r2SCAN predicts that Ta<sub>11</sub>Nb<sub>4</sub>B<sub>20</sub> (Immm, No. 71) has a real part of the relative permittivity at 633 nm of -2.0 and an ε<sub>2</sub> at 633 nm of 18.

r2SCAN gives Sc<sub>2</sub>O<sub>2</sub>IBr (C2/m, No. 12) an electronic band gap at the r2SCAN level without SOC of 2.94 eV.

r2SCAN shifted to the HSE06 gap gives BaZrF<sub>6</sub> (R-3m, No. 166) a refractive index perpendicular to the c axis at 589 nm of 1.53 and a n (E ∥ c, λ = 589 nm) of 1.56.

r2SCAN predicts that SrCu2InS4 (I-42m) has a V<sub>zz</sub> at the S nucleus of -10.2 ×10²¹ V/m², an asymmetry parameter η of the S EFG tensor of 0.11, an absolute value of the nuclear quadrupole coupling constant of sulfur of 17.0 MHz and a highest S NQR frequency of 8.54 MHz.